atomic H adsorbed on Ru/Si-terminated CsCl-type RuSi(110) precovered with 16.5 Ru per nm², supercell area of 0.97 nm²; rev-vdW-DF2 (remark: this method missed its lab check on clean surfaces; the program warned about an electronic state); formation energy (against H2(g)): -0.70 eV; change in adsorption energy from the clean surface (positive if weaker): -0.47 eV
amorphous AlF3, reaction Al* + 3 F* + 2 pyridine(g) → Al vacancy + AlF3(py)2(g) (py = pyridine) at a top Al atom (originally bonded to 5 F), 1.39 nm² cell; RPBE//r2SCAN+rVV10 (remark: not checked against measurements; one site of one small amorphous model); overall reaction energy per atom removed: 0.49 eV